Compound; Space group; experiment; Theory; Formation energy [eV per atom]
MgNiGe; Pnma, No. 62; -; r²SCAN+rVV10; -0.37
Sc2Ti2N3; C2/m, No. 12; -; r2SCAN; -1.78
strontium orthosilicate (Sr2SiO4); Cmc2_1, No. 36; Sr2SiO4 (phase not stated): formation enthalpy = -2305 kJ/mol; r²SCAN0; -2.81
Zr2Ti2C3; C2/m, No. 12; -; r2SCAN; -0.93
SrCuScTe3; Pnma, No. 62; -; r2SCAN; -1.30
strontium fluorapatite (Sr5(PO4)3F); -; -; r2SCAN; -3.26
Sc4Cr2O9; P-3c1, No. 165; -; r²SCAN+U; -3.37
Y3C2; P-3m1, No. 164; -; optB86b-vdW; -0.38
Mg3RhSn; Cmcm, No. 63; -; r2SCAN; -0.40
HfTaN; P3m1; -; PBEsol; -1.19
ordered Mg0.5Zn0.5Te; P-4m2, No. 115; -; HSEsol; -0.78
TiNb2O6; P4_2nm, No. 102; -; r2SCAN; -2.94
alpha-quartz SiO2; P3221; formation enthalpy = -910.94 kJ/mol (alpha quartz); r2SCAN; -3.02
RhSi; Pnma; RhSi (P213): formation enthalpy = -122.17 kJ/mol; r2SCAN; -0.85
Lu3Sc; P6_3/mmc, No. 194; -; r2SCAN; 0.01
tetragonal lanthanum vanadate; -; -; r²SCAN+rVV10; -3.31
CdZnSi2P4; I-4, No. 82; -; r2SCAN; -0.33
Ba2MgIn3; Cm, No. 8; -; r²SCAN+rVV10; -0.55
Fe5B2; C2/c; -; r²SCAN+rVV10; -0.15
MgHfAl4; F-43m; -; r2SCAN; -0.20
1T'-tantalum ditelluride; -; -; r²SCAN+D4; -0.43
PbMnO(BO3); Pnma; -; r²SCAN+U; -2.12
ScMn6Ge6; P6/mmm, No. 191; -; r2SCAN; -0.29
BaAu2P4; Fddd, No. 70; -; r2SCAN; -0.58